First-principles data

Q: What does the study of a defect in DD-RSH-CAM (with r²SCAN+rVV10's lattice and size correction) give for silver replacing lead in Cs2O2Pb (space group P-1, no. 2)?
A: The DD-RSH-CAM acceptor ionisation energy of the defect, measured from the valence band edge is 1.33 eV and the deepest defect level from the nearest band edge (DD-RSH-CAM) is 1.33 eV.

Q: What does the study of a defect in DD-RSH-CAM (with r²SCAN's lattice and size correction) give for an oxygen self-interstitial in Ba3Nb2O9Sr (space group P6_3/m, no. 176)?
A: The DD-RSH-CAM acceptor ionisation energy of the defect, measured from the valence band edge is 3.47 eV and the deepest defect level from the nearest band edge (DD-RSH-CAM) is 3.45 eV.

Q: What does the study of a defect in DD-RSH-CAM (with r²SCAN+rVV10's lattice and size correction) give for a hydrogen interstitial defect in chalcopyrite As2GeMg?
A: The DD-RSH-CAM acceptor ionisation energy of the defect, measured from the valence band edge is 1.21 eV, the deepest defect level from the nearest band edge (DD-RSH-CAM) is 0.57 eV, the E_C − E_D of interstitial hydrogen (DD-RSH-CAM) is 0.57 eV and the DD-RSH-CAM formation energy of H_i⁺ at the VBM referenced to H2 gas is 0.70 eV.

Q: What does the study of a defect in DD-RSH-CAM (with r²SCAN's lattice and size correction) give for neon replacing strontium in Ba3O7Sr4 (space group Immm, no. 71)?
A: The DD-RSH-CAM acceptor ionisation energy of the defect, measured from the valence band edge is 1.34 eV and the deepest defect level from the nearest band edge (DD-RSH-CAM) is 1.70 eV.